r²SCAN run on PdNiCuIn (Pmmm) finished: crystallographic density Dx = 10.11 g/cc, nearest-neighbor distance averaged over all atoms = 2.660 Å, lattice parameter a = 3.676 Å, b-axis lattice constant = 3.845 Å, unit-cell edge length c = 3.994 Å, average distance from the In site to its 12 nearest neighbors = 2.715 Å
HSEsol run on rutile germanium dioxide finished: calculated lowest direct band-gap energy E_dir = 3.585 eV; vs expt.: band gap 4.68 eV (rutile)